Calculated properties

crystal	symmetry	system	theory	result
Zn3BeSe4	P-43m	-	DFT (r2SCAN)	total magnetic moment per atom 0.00 μ_B/atom
LiGdAg15Al7B8O32	P1	-	DFT (r2SCAN)	volume per atom 10.9 Å³ per atom
MgTa2N	P63/mmc	-	DFT (r2SCAN)	total magnetic moment per atom 0.00 μ_B/atom
Ca3Mg8RuRh3	I4/mmm	neutral rhodium vacancy defect	DFT (r2SCAN)	total magnetic moment difference (cell with one vacancy minus perfect cell) 0.47 μ_B
Y4RhSe3	Cmmm	-	DFT (r2SCAN)	ΔEf -1.72 eV/atom
Y2NF	R-3m	(0001) surface	RPBE	nitrogen adsorption energy calculated with the RPBE functional -2.06 eV
SrMg3Hf4O12	R3	-	DFT (r2SCAN)	shear modulus of elasticity 90 GPa; Young modulus 230 GPa
AuAlTe2	Ibam	-	r2SCAN+rVV10	volume per atom 29.4 Å³ per atom
Sr3PtSe2	Cmcm	-	r2SCAN+rVV10	ΔEf -1.83 eV/atom
La5Bi3O12	P212121	-	r2SCAN+U	ΔEf -2.87 eV/atom
Cs2Cu2TiSnO6	P21/m	-	r2SCAN+rVV10	incompressibility 34 GPa
Sr6Cu7Mn4O10S6	Cmm2	-	DFT (r2SCAN)	total magnetic moment per atom 0.00 μ_B/atom